Crystal  Space group  Theory  Remark  Result
monoclinic OsBaO₄Br  C2/m  r2SCAN+rVV10  -  nearest neighbours (Os–O) 1.72 Å; nearest neighbours (Ba–O) 2.64 Å; nearest neighbours (Os–Br) 3.07 Å
Sr6Bi2SbP  P21/c  r2SCAN+rVV10  -  quadrupole coupling size (Sb) 106 MHz; highest NQR line (Sb) 29.2 MHz; field gradient Vzz (P) 1.63 ×10²¹ V/m²; field gradient's asymmetry (P) 0.85
tetragonal ZrRh₅P (zirconium rhodium phosphide)  P4/mmm  r2SCAN  -  plasma frequency 4.84 eV; rms Fermi velocity 5.11 ×10⁵ m/s; resistivity times mean free path 11.9 ×10⁻¹⁶ Ω m²; lowest plasma frequency 4.65 eV; highest plasma frequency 5.18 eV; resistivity times mean free path along best axis 11.0 ×10⁻¹⁶ Ω m²
hexagonal intermetallic UPtSn  P-62m  r2SCAN  -  mean Bader charge (U) 1.53 e; mean Bader charge (Pt) -1.59 e; mean Bader charge (Sn) 0.07 e
orthorhombic Ba₆SbS₄  Cmcm  r2SCAN+rVV10  -  states at the Fermi level per eV per atom of its element (Ba 5d) 0.24; states at the Fermi level per eV per atom of its element (Sb 5s) 0.004; states at the Fermi level per eV per atom of its element (Sb 5p) 0.035; states at the Fermi level per eV per atom of its element (S 3p) 0.011
Ca3LaAl8  R3m  r2SCAN  -  resistivity times mean free path along worst axis 20.3 ×10⁻¹⁶ Ω m²
orthorhombic intermetallic Ho₂Au  Pnma  r2SCAN  4f levels left out  calculated band gap 0.00 eV
tetragonal Pt₅AgSi (platinum silver silicide)  P4/mmm  r2SCAN  -  absorption of a small sphere in water (400 to 700 nm) 17 μm²/μm³; absorption of a small sphere in water (700 to 1350 nm) 4.4 μm²/μm³
orthorhombic intermetallic Hf₃TiIn  Cmcm  r2SCAN  -  nearest neighbours (Hf–Ti) 2.96 Å; nearest neighbours (Hf–In) 3.03 Å
monoclinic C₁₂H₁₆Cl₄CuN₂  C2/c  r2SCAN+rVV10  -  mean Bader charge (N) -1.35 e; mean Bader charge (H) 0.15 e; mean Bader charge (Cu) 0.95 e; mean Bader charge (C) 0.16 e; mean Bader charge (Cl) -0.65 e
hexagonal Ti₆Si₂P  P-62m  r2SCAN  -  electrons per atom (filled shells, Ti 3d) 3.0; band centre from the Fermi level (filled shells, Ti 3d) -1.65 eV; electrons per atom (filled shells, Si 3p) 3.2; band centre from the Fermi level (filled shells, Si 3p) -2.99 eV; electrons per atom (filled shells, P 3p) 3.8; band centre from the Fermi level (filled shells, P 3p) -4.55 eV
orthorhombic intermetallic Ba₈NiAu₃  C222  r2SCAN  -  elastic constant (C11) 23.5 GPa; elastic constant (C12) 7.8 GPa; elastic constant (C13) 11.6 GPa; elastic constant (C22) 19.5 GPa; elastic constant (C23) 8.2 GPa; elastic constant (C33) 30.0 GPa
rhombohedral intermetallic Y₃Rh₈Cu  R3m  r2SCAN  -  interband ε2 (3 eV) 13; interband ε2 (5 eV) 7.4
Ti4MoCo5  P4/mmm  r2SCAN  -  net magnetic moment 0.62 μB per atom
HfTi2Nb2  P21/m  r2SCAN  -  interband ε2 (3 eV) 16; interband ε2 (5 eV) 11
monoclinic intermetallic Ni₄IrPt₃  C2/m  r2SCAN  -  shear modulus 106 GPa; Young's modulus 278 GPa; Poisson ratio 0.31; density 16.2 g/cm³; hydrostatic bulk modulus 242 GPa; universal anisotropy index 0.52